Simulation summary

Calculations on an unsupported (101) nanosheet comprising 8 cationic layers of orthorhombic Pca21-Hf$_{0.5}$Zr$_{0.5}$O$_2$ (polar c axis, layer-by-layer Hf/Zr ordering, 1 adsorbed HF per face per 37 Å² surface unit cell) with r²SCAN+rVV10 (remark: not checked against measurements; it may have no barrier to the lower form; only metastable) yield a ratio of mid-film to bulk polar displacement along the bulk polar direction of 51 %, an absolute in-plane polar displacement of the cations with respect to the anions at mid-film of 0.154 angstrom and a mid-film polar displacement δ$_z$ (cations relative to anions, z toward the positive face) of 0.054 angstrom. With r²SCAN with semicore states, we obtain for an O atom (bonded to 1 Ga and 3 Zn at 1.86 to 2.12 Å) in a-Ga-Zn-O (cation ratio Ga:Zn = 1:2) (defect-free, melt-quenched sample 3) (remark: such values missed their lab check; a learned potential made the glass) a ¹⁷O quadrupole coupling constant (C_Q) of 2.95 MHz. With r²SCAN, we obtain for an O atom (bonded to 1 In and 2 Ga; 3.67 Å from the defect) at interstitial H (charge -1; as a hydroxyl; nearest metals In at 2.6 Å, In at 2.7 Å, Ga at 2.7 Å, In at 2.8 Å and In at 3.0 Å) in amorphous mixed oxide of indium, gallium and zinc in the atomic proportions 2:1:2 (remark: not checked against measurements; a learned potential made the glass; it may ionize in a larger cell; metals trap two of the electrons, and in HSE06 such forms are almost never as stable as charge +1; includes a lasting rearrangement of the glass; without the cell's charged background, about 0.2 eV higher per unit of positive charge; with the core hole its sign may differ) an initial-state ΔBE(O 1s) vs. the O mean in the defect-free film of 0.16 eV and an O 1s binding energy shift in the initial-state approximation, relative to the same atom without the defect of -0.08 eV. Calculations on a P atom (in C2H6O3P; bonded to 3 O, and to O of the surface) of the adsorbed product of the step O-H* + PO(OMe)3 → O-PO(OMe)2* + MeOH on α-cristobalite SiO$_2$(101) surface with 4.9 single silanol groups per nm² (adsorbate coverage of 0.61 per nm²) with PBEsol ΔSCF on r²SCAN+rVV10 geometries (remark: its lab check passed, but had no case like this; the product may have lower forms) yield a P 2p3/2 BE (vs. E$_{vac}$ of the adsorbate-free surface, one-point calibration to experiment) of 139.92 eV. Calculations on technetium on the indium site in ZB indium phosphide (spin-polarized, total moment 1 μB at charge state +1 and 0 μB at charge state 0) with HISS (remark: such values missed their lab check) yield a full width at half maximum of the emission band at 0 K for electron capture at charge +1 of 0.13 eV and a free-to-bound emission linewidth at 0 K (hole capture in charge state 0) of 0.12 eV. With r²SCAN with HSE06 band edges, we obtain for Cr on Mg's site in MgZn7Se8 in F-43m (an ordered alloy) (remark: this method missed its lab check on levels) a 0–0 transition energy for electron capture starting from charge state +1 of 1.55 eV, an E$_{rel}$ (e⁻ capture at q = +1) of 0.26 eV, an average phonon energy for electron capture in charge state +1 of 24 meV, a lower bound on the Huang–Rhys factor S for electron capture in charge state +1 of 11.0, a classical NMP barrier (e⁻ capture, initial charge state +1) of 1.57 eV and a full width at half maximum of the emission band at 300 K for electron capture at charge +1 of 0.28 eV. Calculations on a C atom (in C6H18N3Ti; bonded to 3 H and N; one of 6 alike) of the adsorbed product of the step O-H* + Ti(NMe2)4 → O-Ti(NMe2)3* + HNMe2 on (OH + H)/Si$_{0.5}$Ge$_{0.5}$(100) (Si–OH and Ge–H on each dimer, alternate sides of the row) (adsorbate coverage of 0.82 per nm²) with r²SCAN+rVV10 (remark: one random arrangement of the alloy; the product may have lower forms) yield a shortest C-H bond distance of 1.09 angstrom, a d$_{max}$(C–H) of 1.10 angstrom, a C–N bond length of 1.44 angstrom and a z coordinate relative to the highest non-hydrogen atom of the slab without adsorbate of 2.6 angstrom. With LAK on r²SCAN geometries, we obtain for a Ga atom (bonded to 6 O at 1.84 to 2.18 Å) in Ga$_2$O$_3$ with an amorphous structure (defect-free, melt-quenched sample 7) (remark: such values missed their lab check; a learned potential made the glass) a NQCC C_Q for Ga-71 of -22.9 MHz. Calculations on an O atom (bonded to 2 In and 1 Ga; 2.54 Å from the defect) at an O vacancy holding one H (charge -1; as H on metal; the missing O was bonded to 2 In, 1 Ga and 1 Zn; nearest metals In at 1.7 Å, Ga at 1.8 Å, Zn at 2.3 Å, In at 2.5 Å and Zn at 3.8 Å) in amorphous mixed oxide of indium, gallium and zinc in the atomic proportions 4:1:1 with LAK on r²SCAN geometries (remark: such values missed their lab check; a learned potential made the glass; metals trap two of the electrons, and in HSE06 such forms are almost never as stable as charge +1) yield a ¹⁷O quadrupole coupling constant (C_Q) of 5.59 MHz. With r²SCAN, we obtain for an O atom (bonded to 1 In and 2 Ga; 2.89 Å from the defect) at an O vacancy with one H 2.5 Å away (charge -1; as H on metal; the missing O was bonded to 3 In; the metals nearest to the vacant site are In at 1.6 Å, In at 1.9 Å, In at 2.2 Å, Ga at 3.2 Å and In at 3.5 Å) in a-In-Ga-O (cation ratio In:Ga = 1:1) (remark: not checked against measurements; a learned potential made the glass; metals trap two of the electrons, and in HSE06 such forms are almost never as stable as charge +1; without the cell's charged background, about 0.2 eV higher per unit of positive charge; with the core hole its sign may differ) an initial-state ΔBE(O 1s) vs. the O mean in the defect-free film of -0.41 eV and an O 1s binding energy shift in the initial-state approximation, relative to the same atom without the defect of -0.24 eV. Calculations on gaseous P(iPr)3 (name: triisopropylphosphine) with G0W0@ωB97X-D3(BJ)//ωB97X-D3(BJ) yield an electron binding energy of occupied level 7, numbered downward from the highest with degenerate levels taken together of 14.2 eV, an electron binding energy of occupied level 8, numbered downward from the highest with degenerate levels taken together of 14.8 eV, an electron binding energy of occupied level 9, numbered downward from the highest with degenerate levels taken together of 15.4 eV, an electron binding energy of occupied level 10, numbered downward from the highest with degenerate levels taken together of 15.9 eV, an electron binding energy of occupied level 11, numbered downward from the highest with degenerate levels taken together of 17.0 eV and an electron binding energy of occupied level 12, numbered downward from the highest with degenerate levels taken together of 19.2 eV. Calculations on the reaction CH2CHCHC* → CHCHCHC* + H* on Al/Ru-terminated RuAl(110) with harmonic transition-state theory on rev-vdW-DF2 (remark: this method missed its lab check on barriers) yield a lg(k$_{fwd}$/s⁻¹) at 200 °C of 10.7, a lg(k$_{fwd}$/s⁻¹) at 300 °C of 11.1, a lg(k$_{fwd}$/s⁻¹) at 400 °C of 11.4 and a lg(k$_{rev}$/s⁻¹) at 300 °C, site-normalised, unit coverages of 7.1.